Computed values

We ran r²SCAN on CsCl-type TmIr and found that its volume-normalized absorption cross section of a small nanosphere in water (400–700 nm) is 28 μm²/μm³ and its volume-normalized absorption cross section of a small nanosphere in water (700–1350 nm) is 3.7 μm²/μm³.
We ran r²SCAN on Na2Cu2ZrSe4 (space group C2/m, No. 12) and found that its volume-normalized absorption cross section of a small nanosphere in water (400–700 nm) is 14 μm²/μm³ and its volume-normalized absorption cross section of a small nanosphere in water (700–1350 nm) is 1.5 μm²/μm³.
When Pd4Ag4Au (space group I4/mmm) is calculated with r²SCAN, the volume-normalized absorption cross section of a small nanosphere in water (400–700 nm) is 21 μm²/μm³ and the volume-normalized absorption cross section of a small nanosphere in water (700–1350 nm) is 5.9 μm²/μm³.
We ran r²SCAN on ZrTa2 (space group P63/mmc, No. 194) and found that its volume-normalized absorption cross section of a small nanosphere in water (400–700 nm) is 10 μm²/μm³ and its volume-normalized absorption cross section of a small nanosphere in water (700–1350 nm) is 4.4 μm²/μm³.